{"compound": "elementary step SiHF* + * → SiH* + F* on Rh(111)", "method": "harmonic transition-state theory on rev-vdW-DF2", "remark": "this method missed its lab check on barriers", "log10 of the forward rate coefficient in s⁻¹ at 200 °C": 0.6, "log10 of the forward rate coefficient in s⁻¹ at 300 °C": 2.7, "log10 of the forward rate coefficient in s⁻¹ at 400 °C": 4.2, "log10 kb (s⁻¹ per site, unit coverages) at 300 °C": 11.5}
{"compound": "the reaction SiClCH3* → SiCH3* + Cl* on Co(0001)", "method": "harmonic transition-state theory on rev-vdW-DF2", "remark": "this method missed its lab check on barriers", "log10 of the forward rate coefficient in s⁻¹ at 200 °C": 11.8, "log10 of the forward rate coefficient in s⁻¹ at 300 °C": 11.9, "log10 of the forward rate coefficient in s⁻¹ at 400 °C": 12.0, "log10 kb (s⁻¹ per site, unit coverages) at 300 °C": 7.2}
{"compound": "elementary step MoF3* + * → MoF2* + F* on Mo(111)", "method": "harmonic transition-state theory on optB88-vdW//rev-vdW-DF2", "remark": "the same calculation in rev-vdW-DF2 missed its lab check on barriers", "log10 of the forward rate coefficient in s⁻¹ at 200 °C": 11.1, "log10 of the forward rate coefficient in s⁻¹ at 300 °C": 11.4, "log10 of the forward rate coefficient in s⁻¹ at 400 °C": 11.6, "log10 kb (s⁻¹ per site, unit coverages) at 300 °C": 10.7}
{"compound": "forward step Ni(CH3N(CH3)CH2C(CH3)O)* → Ni* + CH3N(CH3)CH2C(CH3)O* on the mixed Ni/Si-terminated NiSi(111) surface", "method": "harmonic transition-state theory on optB88-vdW//rev-vdW-DF2", "remark": "the same calculation in rev-vdW-DF2 missed its lab check on barriers; the barrier may be too low, as DFT didn't follow the whole path", "log10 of the forward rate coefficient in s⁻¹ at 200 °C": 5.4, "log10 of the forward rate coefficient in s⁻¹ at 300 °C": 6.7, "log10 of the forward rate coefficient in s⁻¹ at 400 °C": 7.7, "log10 kb (s⁻¹ per site, unit coverages) at 300 °C": 4.6}
{"compound": "bond-breaking step that turns adsorbed CH2C into adsorbed CHC plus hydrogen adatom on Co/Si-terminated CoSi(100)", "method": "harmonic transition-state theory on rev-vdW-DF2", "remark": "this method missed its lab check on barriers", "log10 of the forward rate coefficient in s⁻¹ at 200 °C": 5.5, "log10 of the forward rate coefficient in s⁻¹ at 300 °C": 6.8, "log10 of the forward rate coefficient in s⁻¹ at 400 °C": 7.7, "log10 kb (s⁻¹ per site, unit coverages) at 300 °C": 10.8}
{"compound": "surface reaction NH* + O* → OH* + N* on the Cu(111) surface", "method": "harmonic transition-state theory on rev-vdW-DF2", "remark": "this method missed its lab check on barriers", "log10 k_fwd (s⁻¹ per site, unit coverages) at 200 °C": -1.7, "log10 k_fwd (s⁻¹ per site, unit coverages) at 300 °C": 0.9, "log10 k_fwd (s⁻¹ per site, unit coverages) at 400 °C": 2.8, "log10 kb (s⁻¹ per site, unit coverages) at 300 °C": 6.4}
{"compound": "CHCO(ads) → CH(ads) + CO(ads) on Ru(10-15)", "method": "harmonic transition-state theory on optB88-vdW//rev-vdW-DF2", "remark": "the same calculation in rev-vdW-DF2 missed its lab check on barriers", "log10 of the forward rate coefficient in s⁻¹ at 200 °C": 7.6, "log10 of the forward rate coefficient in s⁻¹ at 300 °C": 8.7, "log10 of the forward rate coefficient in s⁻¹ at 400 °C": 9.5, "log10 kb (s⁻¹ per site, unit coverages) at 300 °C": 2.0}
{"compound": "the reaction AlCpCl* → AlCl* + (Cp)* on Al/Ir-terminated IrAl(110)", "method": "harmonic transition-state theory on rev-vdW-DF2", "remark": "this method missed its lab check on barriers", "log10 of the forward rate coefficient in s⁻¹ at 200 °C": 8.7, "log10 of the forward rate coefficient in s⁻¹ at 300 °C": 9.6, "log10 of the forward rate coefficient in s⁻¹ at 400 °C": 10.2, "log10 kb (s⁻¹ per site, unit coverages) at 300 °C": 10.6}
{"compound": "TaF2* → TaF* + F* on the Al-terminated Al3Ta(110) surface", "method": "harmonic transition-state theory on RPBE//rev-vdW-DF2", "remark": "DFT didn't follow the whole path", "log10 of the forward rate coefficient in s⁻¹ at 200 °C": 4.4, "log10 of the forward rate coefficient in s⁻¹ at 300 °C": 5.8, "log10 of the forward rate coefficient in s⁻¹ at 400 °C": 6.8, "log10 kb (s⁻¹ per site, unit coverages) at 300 °C": 7.6}
{"compound": "cyclo[CH(SiI2)CHCHCHCH]* ⟶ cyclo[CH(SiI)CHCHCHCH]* + I* on Mo3Si(110) with Si termination", "method": "harmonic transition-state theory on rev-vdW-DF2", "remark": "this method missed its lab check on barriers", "log10 of the forward rate coefficient in s⁻¹ at 200 °C": 9.1, "log10 of the forward rate coefficient in s⁻¹ at 300 °C": 9.7, "log10 of the forward rate coefficient in s⁻¹ at 400 °C": 10.1, "log10 kb (s⁻¹ per site, unit coverages) at 300 °C": 11.1}
{"compound": "reaction Sc(MeCp)2* → Sc(cyclo[C(CH2)CHCHCHCH])(MeCp)* + H* on Sc/Si-terminated ScSi(010) (axes c < a < b)", "method": "harmonic transition-state theory on optB88-vdW//rev-vdW-DF2", "remark": "the same calculation in rev-vdW-DF2 missed its lab check on barriers; the barrier may be too low, as DFT didn't follow the whole path", "log10 of the forward rate coefficient in s⁻¹ at 200 °C": 1.7, "log10 of the forward rate coefficient in s⁻¹ at 300 °C": 3.7, "log10 of the forward rate coefficient in s⁻¹ at 400 °C": 5.1, "log10 kb (s⁻¹ per site, unit coverages) at 300 °C": 3.1}
{"compound": "Br loss from SiBrCl2* to give SiCl2* and Br* on Si-terminated C49-TiSi2(021) (a axis shortest, b axis longest)", "method": "harmonic transition-state theory on RPBE//rev-vdW-DF2", "log10 of the forward rate coefficient in s⁻¹ at 200 °C": 6.7, "log10 of the forward rate coefficient in s⁻¹ at 300 °C": 7.8, "log10 of the forward rate coefficient in s⁻¹ at 400 °C": 8.6, "log10 kb (s⁻¹ per site, unit coverages) at 300 °C": 2.6}
{"compound": "cleavage of SiH3SiHSiH3* into SiH3SiH* and SiH3* on IrSi(011) terminated by Si (axis convention b < a < c)", "method": "harmonic transition-state theory on rev-vdW-DF2", "remark": "this method missed its lab check on barriers; an adsorbate has partly split", "log10 of the forward rate coefficient in s⁻¹ at 200 °C": 7.6, "log10 of the forward rate coefficient in s⁻¹ at 300 °C": 8.4, "log10 of the forward rate coefficient in s⁻¹ at 400 °C": 9.0}
{"compound": "Al(C2H5)2* fragmentation step giving Al(C2H5)* + C2H5* on a CoAl(110) slab with an Al/Co mixed termination", "method": "harmonic transition-state theory on RPBE//rev-vdW-DF2", "log10 of the forward rate coefficient in s⁻¹ at 200 °C": 12.2, "log10 of the forward rate coefficient in s⁻¹ at 300 °C": 12.2, "log10 of the forward rate coefficient in s⁻¹ at 400 °C": 12.3, "log10 kb (s⁻¹ per site, unit coverages) at 300 °C": 7.8}
{"compound": "reaction Mo(N(CH3)2)N* → MoN* + N(CH3)2* on Mo/N-terminated β-Mo2N(001)", "method": "harmonic transition-state theory on RPBE//rev-vdW-DF2", "log10 of the forward rate coefficient in s⁻¹ at 200 °C": -1.7, "log10 of the forward rate coefficient in s⁻¹ at 300 °C": 0.8, "log10 of the forward rate coefficient in s⁻¹ at 400 °C": 2.7, "log10 kb (s⁻¹ per site, unit coverages) at 300 °C": 9.2}
{"compound": "the reaction CCHCHC* → CHCHC* + C* on Al-terminated γ-TiAl(110)", "method": "harmonic transition-state theory on rev-vdW-DF2", "remark": "this method missed its lab check on barriers", "log10 of the forward rate coefficient in s⁻¹ at 200 °C": -3.0, "log10 of the forward rate coefficient in s⁻¹ at 300 °C": -0.3, "log10 of the forward rate coefficient in s⁻¹ at 400 °C": 1.7, "log10 kb (s⁻¹ per site, unit coverages) at 300 °C": 3.7}
{"compound": "elementary step CH2CHCHC* + * → CHCHCHC* + H* on W(110)", "method": "harmonic transition-state theory on rev-vdW-DF2", "remark": "this method missed its lab check on barriers", "log10 of the forward rate coefficient in s⁻¹ at 200 °C": 11.6, "log10 of the forward rate coefficient in s⁻¹ at 300 °C": 11.9, "log10 of the forward rate coefficient in s⁻¹ at 400 °C": 12.1, "log10 kb (s⁻¹ per site, unit coverages) at 300 °C": 3.9}
{"compound": "the reaction H2O* + Cl* → HCl* + OH* on Al/Ni-terminated NiAl(110)", "method": "harmonic transition-state theory on RPBE//rev-vdW-DF2", "remark": "a lower minimum lies just before the saddle", "log10 k_fwd (s⁻¹ per site, unit coverages) at 200 °C": 7.8, "log10 k_fwd (s⁻¹ per site, unit coverages) at 300 °C": 8.8, "log10 k_fwd (s⁻¹ per site, unit coverages) at 400 °C": 9.5}
{"compound": "CHNH* → CNH* + H* on Si-terminated HfSi(210) (b < c < a)", "method": "harmonic transition-state theory on RPBE//rev-vdW-DF2", "log10 of the forward rate coefficient in s⁻¹ at 200 °C": 6.2, "log10 of the forward rate coefficient in s⁻¹ at 300 °C": 7.5, "log10 of the forward rate coefficient in s⁻¹ at 400 °C": 8.5, "log10 kb (s⁻¹ per site, unit coverages) at 300 °C": 11.1}
{"compound": "elementary step N2O* + * → NO* + N* on Ni(111)", "method": "harmonic transition-state theory on RPBE//rev-vdW-DF2", "remark": "the reactant is unbound in this method, so this means little", "log10 of the forward rate coefficient in s⁻¹ at 200 °C": 10.5, "log10 of the forward rate coefficient in s⁻¹ at 300 °C": 11.0, "log10 of the forward rate coefficient in s⁻¹ at 400 °C": 11.4}
{"compound": "TiSi(210) surface step from TiBr2* + H* to TiBr* + HBr* (reaction on the Si-terminated slab, bulk cell b < c < a)", "method": "harmonic transition-state theory on RPBE//rev-vdW-DF2", "remark": "the saddle is mainly another motion than the bond's breaking", "log10 k_fwd (s⁻¹ per site, unit coverages) at 200 °C": -10.8, "log10 k_fwd (s⁻¹ per site, unit coverages) at 300 °C": -6.3, "log10 k_fwd (s⁻¹ per site, unit coverages) at 400 °C": -3.2, "log10 kb (s⁻¹ per site, unit coverages) at 300 °C": 11.1}
{"compound": "the reaction SiHCl* → SiCl* + H* on Si-terminated NiSi2(111)", "method": "harmonic transition-state theory on RPBE//rev-vdW-DF2", "log10 of the forward rate coefficient in s⁻¹ at 200 °C": 9.6, "log10 of the forward rate coefficient in s⁻¹ at 300 °C": 10.2, "log10 of the forward rate coefficient in s⁻¹ at 400 °C": 10.7, "log10 kb (s⁻¹ per site, unit coverages) at 300 °C": 10.1}
{"compound": "dissociation of cyclo[C(CH2CH3)(SiCl3)CHCHCHCH]* into cyclo[C(CH2CH3)(SiCl2)CHCHCHCH]* and Cl* on the Ni-terminated (100) slab of δ-Ni2Si (b < a < c)", "method": "harmonic transition-state theory on optB88-vdW//rev-vdW-DF2", "remark": "the same calculation in rev-vdW-DF2 missed its lab check on barriers", "log10 of the forward rate coefficient in s⁻¹ at 200 °C": 4.1, "log10 of the forward rate coefficient in s⁻¹ at 300 °C": 5.5, "log10 of the forward rate coefficient in s⁻¹ at 400 °C": 6.5, "log10 kb (s⁻¹ per site, unit coverages) at 300 °C": -4.9, "log10 of the reaction probability per incident gas molecule at 300 °C": 0.0}
{"compound": "bond scission in Ta(NH3)I* to give TaI* and NH3* on the N-terminated ε-TaN(10-11) slab", "method": "harmonic transition-state theory on r2SCAN+rVV10//rev-vdW-DF2", "remark": "the same calculation in rev-vdW-DF2 missed its lab check on barriers", "log10 of the forward rate coefficient in s⁻¹ at 200 °C": 5.2, "log10 of the forward rate coefficient in s⁻¹ at 300 °C": 6.4, "log10 of the forward rate coefficient in s⁻¹ at 400 °C": 7.2, "log10 kb (s⁻¹ per site, unit coverages) at 300 °C": 4.1}
{"compound": "SiFI* → SiF* + I* on the Si-terminated NbSi2(10-12) surface", "method": "harmonic transition-state theory on RPBE//rev-vdW-DF2", "log10 of the forward rate coefficient in s⁻¹ at 200 °C": 11.5, "log10 of the forward rate coefficient in s⁻¹ at 300 °C": 11.7, "log10 of the forward rate coefficient in s⁻¹ at 400 °C": 11.8, "log10 kb (s⁻¹ per site, unit coverages) at 300 °C": 3.7}
{"compound": "the reaction cyclo[CH(SiCl)CHCHCHCH]* → (Cp)* + SiCl* on Si-terminated TaSi2(10-12)", "method": "harmonic transition-state theory on optB88-vdW//rev-vdW-DF2", "remark": "the same calculation in rev-vdW-DF2 missed its lab check on barriers", "log10 of the forward rate coefficient in s⁻¹ at 200 °C": 6.8, "log10 of the forward rate coefficient in s⁻¹ at 300 °C": 8.1, "log10 of the forward rate coefficient in s⁻¹ at 400 °C": 9.0, "log10 kb (s⁻¹ per site, unit coverages) at 300 °C": 6.4}
{"compound": "CH3OH* + F* → CH3O* + HF* on Ir(111) (11.6 F/nm² precoverage)", "system": "1.03 nm² cell", "method": "harmonic transition-state theory on RPBE//rev-vdW-DF2", "remark": "only an estimate, as no saddle converged; may be too fast, as any rise to the separated fragments isn't counted", "log10 k_fwd (s⁻¹ per site, unit coverages) at 200 °C": 7.9, "log10 k_fwd (s⁻¹ per site, unit coverages) at 300 °C": 8.8, "log10 k_fwd (s⁻¹ per site, unit coverages) at 400 °C": 9.5}
{"compound": "elementary step RuCl2* → RuCl* + Cl* on the Ru/Si-terminated (110) surface of RuSi in the CsCl structure type", "method": "harmonic transition-state theory on RPBE//rev-vdW-DF2", "log10 of the forward rate coefficient in s⁻¹ at 200 °C": 4.0, "log10 of the forward rate coefficient in s⁻¹ at 300 °C": 5.6, "log10 of the forward rate coefficient in s⁻¹ at 400 °C": 6.7, "log10 kb (s⁻¹ per site, unit coverages) at 300 °C": 7.8}
{"compound": "reaction Al(acac)* → Al* + acac* on Al-terminated θ-CuAl2(001) precovered with 10.9 O per nm²", "system": "1.46 nm² cell, acac: acetylacetonate", "method": "harmonic transition-state theory on optB88-vdW//rev-vdW-DF2", "remark": "the same calculation in rev-vdW-DF2 missed its lab check on clean surfaces' barriers; the surface itself rearranges; the layer rearranges into a lower form than its reference; the layer has a lower arrangement that the search missed; the saddle has no imaginary mode on a rigid slab; counts from the reactant's rearranged layer; the top may be too high, as its layer is in a higher form than the reactant's; may include a further rebuilding of the surface; the barrier may be too low, as DFT didn't follow the whole path", "log10 of the forward rate coefficient in s⁻¹ at 200 °C": -9.9, "log10 of the forward rate coefficient in s⁻¹ at 300 °C": -5.9, "log10 of the forward rate coefficient in s⁻¹ at 400 °C": -3.2}